Calculations on K$_2$Te (space group Fm-3m) with r²SCAN+rVV10 yield a bulk modulus K of 15 GPa.
With r²SCAN, we obtain for CaGa$_2$SnN$_4$ (space group I-42m) a bulk modulus K of 147 GPa.
With r²SCAN+rVV10, we obtain for LaGe (space group Pnma) (no spin) an E$_{form}$ of -0.9 eV per atom.
Calculations on the (010) surface of ReN$_2$ (space group P2$_1$/c) with r²SCAN yield a γ$_{surf}$ of 2.1 J m⁻².